Computed values

1. adsorption structure of CO₂ on dehydrated a-SiO₂ bearing 1.4 free OH nm⁻² and strained, surface-exposed silicon atoms, molecular adsorption, coverage 0.69 nm⁻²: rev-vdW-DF2//r²SCAN+rVV10 (remark: the same calculation in r2SCAN+rVV10 missed its lab check; one small patch, and a learned potential made the glass; the surface is metastable, as it has a lower form; at best metastable, as a reacted form is lower in r2SCAN+rVV10) electronic adsorption energy ΔE_ads, exothermic negative -0.29 eV
2. gas-phase reaction Ti(iBu)(OMe)3 → TiH(OMe)3 + Me2C=CH2: PBE0-D3(BJ) (remark: not checked against measurements) reaction enthalpy change, ΔH_rxn (298 K) 114.0 kJ mol⁻¹, entropy of reaction at 298 K and 1 bar 171 J/(mol K)
3. an O vacancy in amorphous In-Zn oxide (In:Zn = 1:2), 156-atom sample no. 2, Fermi level at the conduction band minimum, against ½O2: HSE06 hybrid DFT (remark: a learned potential made the glass; not checked against measurements; corrected for the glass's own relaxation) E_f + Em (lowest formation energy, long-range migration barrier), q = +2 2.69 eV
4. zinc blende SiGe, S_Si center, ordered alloy, ground-state structure in each charge state: HSE06 hybrid DFT (remark: not checked against measurements) ε(+1/0) − E_VBM at ΔV/V = -1.5% (hydrostatic) 0.750 eV, ε(+1/0) − E_VBM at ΔV/V = +1.5% (hydrostatic) 0.750 eV, ε(+1/0) − E_VBM at -2% biaxial (001) strain 0.630 eV, ε(+1/0) − E_VBM at +2% biaxial (001) strain 0.558 eV, (+1/0) charge transition level above the VBM at -1% strain under uniaxial stress along [110] 0.676 eV, (+1/0) charge transition level above the VBM at +1% strain under uniaxial stress along [110] 0.705 eV
5. gaseous Ta(NEt2)3, name: tris(diethylamido)tantalum: B2GP-PLYP-D3(BJ)//ωB97X-D3(BJ) (remark: not checked against measurements) IP_vert 4.75 eV, adiabatic ionization potential 4.55 eV
6. an N dangling bond (backed by three Ga) with added H near the interface of Al2O3 on GaN(0001), 1.3 Å into the GaN from interface 2, the N face, (000-1), of GaN against Al2O3: HISS (remark: one site in one model; a lower structure may be missing; not checked against measurements) binding energy of H relative to a free H atom (positive if bound), charge state 0 before and after binding 4.84 eV, energy cost of removing the bound H as a free atom with the Fermi energy at the valence band edge Ev of GaN 4.84 eV, H removal energy referenced to the free atom at EF = (Ec + Ev)/2 of GaN (positive if bound) 4.60 eV, H binding energy Eb (free-atom reference, positive if bound, EF at the GaN CBM) 2.57 eV
7. single Ta atom on freestanding 1T-PtS₂ monolayer with two S vacancies at nearest sites on opposite faces: HSE06+rVV10 on r²SCAN+rVV10 geometries (remark: not checked against measurements; may not be converged; the empty opening is metastable; a trap on the path costs more to leave) ΔE‡ for passage through the sheet, relative to the landing site 0.47 eV
8. gaseous Co(OAc), name: (acetato)cobalt: binary-encounter-Bethe (BEB) theory on Hartree-Fock orbitals with an ωB97M-V threshold (remark: not checked against measurements; Hartree-Fock's electronic state may differ from DFT's) total electron-impact ionization cross section at the peak 9.61 Å², electron ionization (EI) cross-section peak energy 91 eV
9. low-density non-crystalline InGaZnO₄ (mass density 5.53 g/cm³), Zn atom (bonded to 4 O; 3.32 Å from the defect) at an O vacancy holding one H (charge -1; as H on metal; the missing O was bonded to 1 In, 1 Ga and 2 Zn; nearest metals Zn at 1.9 Å, Ga at 1.9 Å, In at 2.3 Å, Zn at 2.4 Å and Ga at 3.5 Å): r2SCAN meta-GGA (remark: not checked against measurements; a learned potential made the glass; it may ionize in a larger cell; metals trap two of the electrons, and in HSE06 such forms are almost never as stable as charge +1; without the cell's charged background, about 0.2 eV higher per unit of positive charge; with the core hole its sign may differ) initial-state Zn 1s core-level binding energy shift relative to the Zn average in the defect-free film -0.04 eV, initial-state contribution to the Zn 1s binding energy shift, referenced to the same atom with no defect present -0.06 eV
10. gas-phase reaction ZnCl(OMe) → Zn(OMe) + Cl: a collision-limit estimate on CCSD(T)//PBE0-D3(BJ) (remark: not checked against measurements) log10 of the upper limit to the high-pressure-limit rate constant (s⁻¹) at 200 °C -31.5, log10 of the upper limit to the high-pressure-limit rate constant (s⁻¹) at 300 °C -23.1, log10 of the upper limit to the high-pressure-limit rate constant (s⁻¹) at 400 °C -17.1
11. polar orthorhombic (Pca21) ZrO₂ with Mg on 3.12% of the cation sites and compensating vacancies on 1.56% of the O sites, (001) film, +3% biaxial strain, one Zr₃₁MgO₆₃ SQS, lowest-barrier unconstrained switching path found, 32 f.u.: HSE06 on r²SCAN+rVV10 geometries (remark: not checked against measurements; the path passes a structure below both polar states; its saddle is one of uniform reversal) activation barrier for ferroelectric switching 5.1 meV per formula unit
12. diamond cubic silicon (space group Fd3̄m), Pd_Si center, spin state with total moment 0 μB for defect charge +2 and 1 μB for defect charge +1: r2SCAN meta-GGA (remark: one charge would lose its carrier to a band) mass-weighted displacement ΔQ between charge states +2 and +1 1.93 amu^½ Å, largest atomic displacement between the +2 and +1 charge states 0.12 angstrom
13. aqueous-phase reaction SiH₃-SiH₃ + HF₂⁻ (Si–Si cleavage, Si cluster model), extra explicit waters: 3, etchant: 1 M, mechanism: associative: B3LYP-D4/C-PCM (remark: this method missed its lab check) increase in Gibbs energy at 25 °C across the pair of points setting the barrier in ωB97M-V 113.1 kJ mol⁻¹
14. wurtzite ZnO with Na on 4.17% of the cation sites and Sc on 4.17% of the cation sites, stress-free, one quasi-random Zn44Na2Sc2O48 cell, uniform polarization reversal through the layered hexagonal structure: HSE06 on r²SCAN+rVV10 geometries calculated VBM–CBM gap (at the transition state) 2.72 eV
15. the reaction Cu(CF3C(O)CC(CF3)O)(vtms)* → Cu(vtms)* + CF3C(O)CC(CF3)O* on Cu(111), vtms: vinyltrimethylsilane, SiC5H12: optB88-vdW//rev-vdW-DF2 (remark: the same calculation in rev-vdW-DF2 missed its lab check; no saddle was found on the path; the top lies below the separated reactants or products) barrier along the proposed path, relative to the adsorbed reactant 0.02 eV
16. N on O's site with added H near the interface of amorphous HfO2 on amorphous InGaZn4O7, 2.7 Å into the amorphous InGaZn4O7 from interface 1: r2SCAN meta-GGA (remark: one site in one model; shallow levels aren't counted; the passivant doesn't stay bonded at the defect; includes a wider rearrangement of the stack) most stable defect charge state with the Fermi energy at the amorphous InGaZn₄O₇ valence-band edge 4 e, equilibrium charge state at EF = EC in a-InGaZn₄O₇ 0.00 e
17. amorphous In₂O₃ (a-In₂O₃), O atom (bonded to 4 In at 2.05 to 2.28 Å), quenched, defect-free, sample ID 2: HSE06 on r²SCAN geometries (remark: such values missed their lab check; a learned potential made the glass) oxygen-17 quadrupolar coupling C_Q -2.35 MHz
18. PtAl (space group P213), free-standing 0.75 nm diameter [111] nanowire, 26 atoms per repeat, as Al13Pt13: RPBE on rescaled r²SCAN geometries (remark: partly reconstructed from the ideal cut) Fermi-level DOS per atom 0.409 states/(eV atom)
19. the gas-phase ion-pair formation e⁻ + SeMe(vinyl) → SeMe⁻ + C2H3⁺ + e⁻: B2GP-PLYP-D3(BJ)//ωB97X-D3(BJ) (remark: not checked against measurements) thermodynamic threshold energy at 0 K 10.03 eV
20. 4H-silicon carbide (space group P6₃mc), Cᵢ–Cᵢ center, 4H polytype, charge 0, on the C site with 4 Si at 1.88 to 1.90 Å, atom: Si with 5 C at 1.71 to 2.16 Å, 1.7 Å from the defect: HSE06 ΔSCF on r²SCAN geometries (remark: such values missed their lab check; the frozen core may make Si's shifts 10 to 20% too large) Si 2p core-level shift relative to the same site in the perfect crystal -0.90 eV, Si 2p core-level shift with respect to the site-averaged pristine bulk value -0.88 eV
21. alpha-alumina, v_Al center, charge +1, spin 1, about C1 symmetry, nucleus: O with 1 O at 1.48 Å and 2 Al at 1.99 to 2.10 Å, 2.7 Å from the atom with the most spin: HSE06 hybrid DFT (remark: the state is in doubt) oxygen-17 hyperfine interaction tensor eigenvalue closest to zero -1.01 MHz, ¹⁷O principal hyperfine coupling constant (middle by magnitude) -1.37 MHz, largest-magnitude principal value of the ¹⁷O hyperfine tensor -10.5 MHz, core spin-polarisation contribution to A_iso(¹⁷O) 2.64 MHz
22. gaseous tris(tert-butoxo)bismuth (Bi(OtBu)3), C atom (bonded to 3 H and C; one of 9 alike), in the isolated-molecule limit: r²SCAN on r²SCAN+rVV10 geometries ground-state QTAIM charge of C 0.05 e, Bader atomic charge q(C) in the core-hole final state, hole charge counted -1.11 e, difference between the highest and lowest initial-state C 1s shifts of like atoms 0.66 eV
23. amorphous ternary oxide containing indium and zinc in a mole ratio of 1 to 5, O atom (bonded to 1 In and 3 Zn; 2.87 Å from the defect) at interstitial H (charge -1; as a hydroxyl; nearest metals Zn at 2.4 Å, Zn at 2.4 Å, Zn at 2.6 Å, Zn at 2.8 Å and Zn at 2.9 Å): r2SCAN meta-GGA (remark: not checked against measurements; a learned potential made the glass; it may ionize in a larger cell; metals trap two of the electrons, and in HSE06 such forms are almost never as stable as charge +1; includes a lasting rearrangement of the glass; without the cell's charged background, about 0.2 eV higher per unit of positive charge; with the core hole its sign may differ) initial-state O 1s core-level binding energy shift relative to the O average in the defect-free film 0.24 eV, initial-state contribution to the O 1s binding energy shift, referenced to the same atom with no defect present -0.08 eV
24. bare Ru(0001) surface, reaction [C4H7O]* + Hf(OtBu)4 → OtBu* + [C4H7O]Hf(OtBu)3* (Hf(OtBu)4 = tetrakis(tert-butoxo)hafnium) at a full inhibitor layer of butanal (bound by butanal → C4H7O* + ½ H2; 3.8 per nm²), 1.57 nm² supercell: rev-vdW-DF2//r²SCAN+rVV10 (remark: not checked against measurements; from a constrained structure, not a true saddle) transition-state energy relative to the separated reactants 3.07 eV, Ea from the adsorbed state 3.98 eV